{"compound": "Ti adatom on hcp Ru(11-20), one per simulation cell", "system": "80 Å² surface cell", "method": "DFT-r2SCAN", "mean Ru-Ti bond length between added atoms and substrate [Å]": 2.83}
{"compound": "4H-SiC", "space_group": "P6_3mc, hexagonal", "system": "substitutional magnesium impurity at the silicon site, in its lowest form at each charge", "method": "DFT-HSE06", "remark": "not checked against measurements", "Fermi level above EV at which the stable charge state changes between -1 and -2, for a hydrostatic volume change of -1.5% [eV]": 1.216, "Fermi level above EV at which the stable charge state changes between -1 and -2, for a hydrostatic volume change of +1.5% [eV]": 1.203, "defect level E(-1/-2) − Ev, (001) biaxial strain of -2% [eV]": 1.213, "defect level E(-1/-2) − Ev, (001) biaxial strain of +2% [eV]": 1.061, "(-1/-2) charge transition level above the VBM at -1% strain under uniaxial stress along [100], most favorable defect orientation [eV]": 1.180, "(-1/-2) charge transition level above the VBM at +1% strain under uniaxial stress along [100], most favorable defect orientation [eV]": 1.193}
{"compound": "SiC* dissociation to C* and Si* on the Al/Rh termination of RhAl(110)", "method": "optB88-vdW//rev-vdW-DF2", "remark": "not checked against measurements", "reaction energy with each species adsorbed separately [eV]": 0.36}
{"compound": "cubic NiSi2", "space_group": "Fm-3m, cubic", "system": "(210)-oriented surface, outer planes as cut: Ni/Si2/Ni/Si2 at depths of 0.0/0.6/1.2/1.8 Å", "method": "r2SCAN+rVV10//rev-vdW-DF2", "remark": "not checked against measurements", "specific surface energy (at mid-range chemical potentials) [J/m2]": 1.79}
{"compound": "Me-amd-covered Ni/Si-terminated NiSi(111)", "system": "1.16 nm² cell, Me-amd: N,N'-dimethylacetamidinate", "method": "r2SCAN+rVV10//rev-vdW-DF2", "remark": "not checked against measurements", "E_f/adsorbate (mean) at 0.9 per nm², gas references CH4, NH3 and H2 [eV]": 2.70, "E_f/adsorbate (mean) at 1.7 per nm², gas references CH4, NH3 and H2 [eV]": 2.90, "E_f/adsorbate (mean) at 2.6 per nm², gas references CH4, NH3 and H2 [eV]": 2.99, "E_f/adsorbate (mean) at 3.5 per nm², gas references CH4, NH3 and H2 [eV]": 3.42}
{"compound": "amorphous mixed oxide of indium, gallium and zinc in the atomic proportions 1:3:6", "system": "Zn atom (neighbours O at 1.99, 2.04 and 2.06 Å; H at 1.71 Å; nearest metal Ga at 3.13 Å; 1.71 Å from the defect) at an O vacancy holding one H (charge 0; as H on metal; the missing O was bonded to 4 Zn; nearest metals Zn at 2.0 Å, Zn at 2.0 Å, Zn at 2.0 Å, Zn at 2.2 Å and Zn at 3.2 Å)", "method": "DFT-r2SCAN", "remark": "not checked against measurements; a learned potential made the glass; it may ionize in a larger cell; the isotropic part lacks core polarization; this form is never the stable one in HSE06", "Fermi contact term a_iso for ⁶⁷Zn [MHz]": -16.9, "⁶⁷Zn hyperfine principal value (smallest in magnitude) [MHz]": -14.4, "⁶⁷Zn hyperfine tensor eigenvalue of second-largest magnitude [MHz]": -17.0, "principal ⁶⁷Zn HFCC (largest in magnitude) [MHz]": -19.3}
{"compound": "1,3-dimethylimidazol-2-ylidene adsorbed on hydroxylated anatase TiO2(001), with 4.7 terminal OH per nm²", "system": "coverage 0.78 per nm², intact", "method": "r2SCAN+rVV10", "remark": "the real surface's reconstruction is left out; at best metastable, as a reacted form is lower in r2SCAN+rVV10", "surface deformation energy [eV]": 0.98, "E_def(adsorbate) [eV]": 0.10, "adsorbate-slab interaction energy, excluding deformation energies [eV]": -2.61, "nonlocal vdW term of the adsorption energy [eV]": -0.43}
{"compound": "hydroxylated alpha-Al2O3 (0001) carrying 15.3 × 10¹⁴ bridging OH/cm²", "system": "band of the antisymmetric C-H stretch of CH3 bonded to O (5 modes per cell) at the reacting site after the step O-H* + Hf(OMe)4 → O-Hf(OMe)3* + MeOH, 1.4 nm² cell", "method": "DFT-PBEsol", "remark": "not checked against measurements; the product may have lower forms", "per-cell infrared absorption intensity for light polarized normal to the surface [km/mol]": 45}
{"compound": "the (101) surface of tetragonal (P42/nmc) HfO2", "system": "indexed on the primitive cell, with water at a chemical potential of -1.5 eV from a free molecule's energy at 0 K, lowest termination found", "method": "r2SCAN+rVV10", "remark": "this method missed its lab check", "surface energy [J/m²]": 1.42}
{"compound": "individual Ru adatom on Cu(111) at +1.5% (tensile) in-plane biaxial strain", "method": "RPBE", "remark": "not checked against measurements", "Ea for hopping along the fast-diffusion direction [eV]": 0.016}
{"compound": "CH3O adsorbed on Si-terminated TaSi2(10-12)", "method": "rev-vdW-DF2", "shortest interfacial O–Si bond, adsorbate O to surface Si [Å]": 1.73, "shortest interfacial O–Ta bond, adsorbate O to surface Ta [Å]": 2.22, "d(C–H) in the adsorbate [Å]": 1.10, "d(C–O) in the adsorbate [Å]": 1.44}
{"compound": "O interstitial in amorphous In-Ga-Zn-O (In:Ga:Zn = 2:1:1)", "system": "at a site where it rests at charge 0 as a peroxide ion, with O bonded to Ga at 1.87 Å, In at 2.22 Å, and O bonded to Zn at 2.12 Å, In at 2.13 Å, In at 2.50 Å", "method": "DFT-HSE06", "remark": "a learned potential made the glass; not checked against measurements, and a related check on crystals missed; a single hole may be bound too weakly; one site in one model; includes a lasting rearrangement of the glass", "correlation energy U [eV]": -0.62}
{"compound": "stack of HfO2/SiO2 on Si(001) (model 2)", "system": "interface 4, the lower (001) face of Si against SiO2", "method": "DFT-HSE06", "remark": "one small model of the interface; this method missed its lab check", "hole barrier from Si into amorphous SiO2 (VBM of Si minus VBM of amorphous SiO2) [eV]": 3.72, "CB offset for electrons in silicon at the barrier of amorphous SiO2, EC(a-SiO2) − EC(Si) [eV]": 2.63}
{"compound": "the aqueous cleavage of the Si-O bond of Si(CH3)3-OSiH3 (a cluster model of a low-k organosilicate) by acid hydrolysis with H3O⁺", "system": "3 further explicit waters, etchant at 1 mol/L, direct path with no adduct", "method": "LC-ωPBE-D3(BJ)/SMD//B3LYP-D4", "remark": "this method missed its lab check; probably too high, as the hydronium must stay beside the bond", "free energy of the pre-reaction complex with respect to the isolated reactants at 25 °C [kJ/mol]": 37.9, "relative free energy of the TS (Si-O formation, Si-O cleavage and 2 H transfers, separated reactants = 0, 25 °C) [kJ/mol]": 96.4, "Gibbs energy ΔG of the post-reactive complex relative to the reactants at infinite separation (25 °C) [kJ/mol]": 49.6}
{"compound": "the second transition state in the aqueous cleavage of the Si-O bond of Si(OSiH3)2(CH3)-OSiH3 (a cluster model of a low-k organosilicate) by F⁻", "system": "3 further explicit waters, etchant at 1 mol/L, associative path; at this point: Si-O breaks", "method": "B3LYP-D4/C-PCM", "Si–O_LG distance (LG: leaving group) [Å]": 2.393, "imaginary frequency magnitude [cm⁻¹]": 144}
{"compound": "the gas-phase ion-pair formation e⁻ + NEtMe2 → CH3N(CH2)CH2CH3⁺ + H⁻ + e⁻", "system": "parent molecule: ethyldimethylamine", "method": "r2SCAN-D4//ωB97X-D3(BJ)", "remark": "not checked against measurements", "thermodynamic threshold (T = 0 K) [eV]": 8.54}
{"compound": "gas-phase abstraction pathway from In(CH3)3 + H to In(CH2)(CH3)2 + H2", "method": "ωB97M-V//ωB97X-D3(BJ)", "Eckart tunnelling factor κ at 100 °C for the highest TS": 4.4, "Eckart tunnelling factor κ at 200 °C for the highest TS": 2.4, "Eckart tunnelling factor κ at 300 °C for the highest TS": 1.8, "Eckart tunnelling factor κ at 400 °C for the highest TS": 1.6}
{"compound": "amorphous SiO2 on monolayer MoS2", "system": "S atom (bonded to 1 O at 1.57 Å and 3 Mo at 2.36 to 2.38 Å; 1.6 Å from the defect's centre; 1.2 Å into the monolayer MoS2 from the interface) at an O dangling bond (backed by one Si) (charge +1; 0.3 Å into the amorphous SiO2 from the interface) in a stack", "method": "HSE06 ΔSCF on HSE06+D3(BJ) geometries", "remark": "atoms' shifts narrowly missed their lab check; one small model of the interface; atoms move off their sites", "ΔBE (S 2p, same atom, with defect minus without) [eV]": 3.33}
{"compound": "gas-phase reaction HfEtCl3 → HfHCl3 + C2H4", "method": "r2SCAN-D4//PBE0-D3(BJ)", "remark": "not checked against measurements; the saddle lies below the separated products", "enthalpy of activation at 298 K (one step) [kJ/mol]": 127.9}
{"compound": "orthorhombic HfZrO4", "space_group": "Cmmm, orthorhombic", "system": "substitutional fluorine impurity at the oxygen site, on the 4g site with 1 Hf + 2 Zr neighbours at a mean 2.10 Å, with the pure elements as reservoirs", "method": "rev-vdW-DF2 with HSE06 band edges", "remark": "not checked against measurements", "ΔHf (EF = E_VBM + Eg/2) [eV]": -0.75, "preferred defect charge q with the electron chemical potential at mid-gap [e]": 1}
{"compound": "(0001)-oriented β-Si3N4 with surface concentrations of 6.0 × 10¹⁴ NH2/cm² and 6.0 × 10¹⁴ NH/cm²", "system": "F atom (bonded to C; 2.2 Å above the adsorbate-free surface's top heavy atom; one of 3 alike) of intact adsorbed hexafluoroacetylacetone (enol), coverage 0.67 per nm²", "method": "r2SCAN ΔSCF on r2SCAN+rVV10 geometries", "remark": "not checked against measurements; at best metastable, as a reacted form is lower", "F 1s binding energy shift relative to F bonded to C in gas-phase hexafluoroacetylacetone (1.35 Å from its heavy neighbor) [eV]": -3.16, "initial-state part of the F 1s shift (relative to F bonded to C in gaseous Hhfac, 1.35 Å from its heavy neighbour) [eV]": -2.16, "final-state (screening) part of the F 1s shift (relative to F bonded to C in gaseous Hhfac, 1.35 Å from its heavy neighbour) [eV]": -1.00}
{"compound": "single gas-phase pair of neutral Tc and Pd atoms", "system": "lowest electronic state found, relative to the separate atoms", "method": "scalar-relativistic MP2", "remark": "not checked against measurements", "interaction potential at an internuclear distance of 1.5 Å [eV]": 15.10}
{"compound": "α-quartz SiO2(0001) with 9.7 geminal silanols per nm²", "system": "etch step (*O)SiF3 + HCl(g) + H2O(g) → *OH + H2O(g) + SiClF3(g) (HCl breaking the last Si-O back bond, with H2O as the proton's relay; once the site has reacted with 1 HF), 1.44 nm² cell", "method": "HSE06-D3(BJ)//r2SCAN+rVV10 with a CCSD(T) cluster correction", "remark": "r2SCAN+rVV10 missed its lab check on barriers; a better way to the gas may need less; a proton is already shared or passed in the adsorbed state", "ΔE_overall (maximum of later-state minus earlier-state energy, incl. desorption) [eV]": 1.56}
{"compound": "H2O2 + SiH(GeH3)2(SiH3) → H2O + SiH(GeH3)(SiH3)(OGeH3) (in water)", "system": "undissociated molecules at 1 mol/L in pure water, no explicit solvent", "method": "DLPNO-CCSD(T)/CBS//B3LYP-D4 plus ωB97M-V/SMD solvation", "remark": "checked against only a few measurements", "ΔG of reaction (25 °C) [kJ/mol]": -412.1}